Cl1 Cu1 I1 (C2/m) was studied in TM, where its average DOS within approximately ±0.2 eV of the Fermi level equals 0.500 states/eV per atom.
Sb substituting for Zr (6-fold site) in hexagonal ZrO (P-62m) (16.7% Sb) was studied in r²SCAN+SOC, where its average DOS within approximately ±0.4 eV of the Fermi level equals 0.275 states/eV per atom.
In experiments on bulk TaSe2 (2H, P63/mmc), the band gap is 0 eV (a metal, no gap). Within GAM, a sheet of TaSe2 (P-6m2) (1 layer) is found to have a calculated electronic band gap of 0.0 eV.
Within DFT-PBEsol, Bi1 In1 Se2 (R-3m) is found to have a calculated electronic band gap of 0.0 eV.
The point defect V_S^× (site 6 of 10) in ordered W0.8Mo0.2S2 (R3m) (45-atom host supercell, chemical potentials taken from the elemental phases) was studied in r²SCAN+D3(BJ), where its ΔEf equals 3.3 eV.
The (0001) face of trigonal Na3InCl6 (P-31c) (film thickness 18.5 Å) was studied in DFT (LDA), where its VBM depth below vacuum equals 8.4 eV.
The point defect Br_Se in S6 Se2 Ta1 W3 (Pmm2) (sublattice concentration 1/4) was studied in DFT (LDA) (remark: doubtful: it includes the strain energy of another functional's geometry), where its ΔE_sub equals -0.6 eV.
A film, in (11-20) orientation, of Cr1 Fr1 Se2 (~8 Å thick, indexed on the ordered crystal's axes, outermost Fr replaced by Na) was studied in DFT-HSE06, where its VBM depth below vacuum equals 4.5 eV.
Within DFT-PBEsol, Bi substituting for W in scheelite-type BaWO4 (I41/a) (1 in 4) is found to have a ΔE_sub of 8.8 eV.
Within vdW-DF-cx, the point defect V_Pd^× (next to 4 Cu, 4 Pd and 4 Sn) in Cu1 Pd2 Sn1 (P4/mmm) (supercell size: 32 atoms) is found to have an average DOS within approximately ±0.4 eV of the Fermi level of 0.474 states/eV per atom.
Ge1 Zr2 (I4/mmm) was studied in DFT-HSE06, where its average DOS within approximately ±0.2 eV of the Fermi level equals 0.499 states/eV per atom.
Within SevenNet-0 (machine-learned potential), Ca1 Ir1 Mn1 O4 (P2/m) is found to have a bulk elastic modulus of 85 GPa.